First-principles data

r²SCAN gives rhombohedral LaCu2Si in No. 166 a states at the Fermi level per eV per atom of its element (La 5d) of 1.49, a states at the Fermi level per eV per atom of its element (La 4f) of 0.090, a states at the Fermi level per eV per atom of its element (Cu 3d) of 0.10 and a states at the Fermi level per eV per atom of its element (Si 3p) of 0.36.
r²SCAN gives tetragonal LaSc2Mg3 in No. 123 an electrons per atom (filled shells, La 5d) of 2.8, a band centre from the Fermi level (filled shells, La 5d) of -1.07 eV, an electrons per atom (filled shells, La 4f) of 0.1, a band centre from the Fermi level (filled shells, La 4f) of -0.62 eV, an electrons per atom (filled shells, Sc 3d) of 2.1 and a band centre from the Fermi level (filled shells, Sc 3d) of -0.86 eV.
r2SCAN+rVV10 predicts that rhombohedral K8HI4Br3 in No. 166 has an electrons per atom (filled shells, Br 4p) of 5.8 and a band centre from the valence band top (filled shells, Br 4p) of -2.16 eV.
r2SCAN shifted to the HSE06 gap predicts that GdY3V4O16 in C222 has a refractive index at 589 nm (along a) of 2.20, a refractive index at 589 nm (along b) of 2.02 and a refractive index at 589 nm (along c) of 2.02.
r²SCAN gives tetragonal Mg6PdCu in No. 139 (remark: metallic, and in good metals electrons carry most of the heat) a bulk over shear modulus of 1.73, a longitudinal sound speed of 5.23 km/s, a transverse sound speed of 2.99 km/s, a mean sound speed of 3.32 km/s, a Debye temperature of 372 K and a minimum lattice thermal conductivity of 0.88 W/(m K).
r²SCAN gives rhombohedral Mn3PdS6 in No. 148 a log moment slope with log volume of 0.86 and a hydrostatic bulk modulus of 57.5 GPa.
r²SCAN gives L10 NiCu in P4/mmm a nearest neighbours (Cu–Cu) of 2.48 Å and a nearest neighbours (Ni–Ni) of 2.48 Å.
r²SCAN gives the 193Ir Mössbauer parameters of orthorhombic IrPtZn6 in No. 25 an isomer shift against Ir metal (Ir) of -0.45 mm/s.
HSE06 gives orthorhombic RbMnUTe5 in No. 51 a calculated band gap of 0.0 eV.
r²SCAN gives ZnHfN2 in I-42d an electron mass (in the ab plane) of 0.58 m_e and an electron mass (along c) of 0.78 m_e.
Experiment gives RhBi2 (β) a density of 11.4 g/cm³ (X-ray). r2SCAN+rVV10 predicts that triclinic RhBi2 has a shear modulus of 19.9 GPa, a Young's modulus of 52.4 GPa, a Poisson ratio of 0.32, a density of 11.3 g/cm³, a hydrostatic bulk modulus of 43.4 GPa and a universal anisotropy index of 4.4.
r²SCAN gives orthorhombic Li2AsHS4 in No. 31 a volume of 21 Å³ per atom.